Computed values

WC gives the (0001) surface of Mn in P63/mmc (5.9 Å thick film) a DOS within ~0.2 eV of E_F of 1.851 states/eV per atom.

MVS predicts that the (110) surface of ordered CoGa0.5Al0.5 in Fm-3m (4.0 Å thick film) has a DOS within ~0.2 eV of E_F of 1.363 states/eV per atom, a spin polarization near E_F of -72.25 % and a highest spin magnetic moment among all atomic sites of 1.561 Bohr magnetons.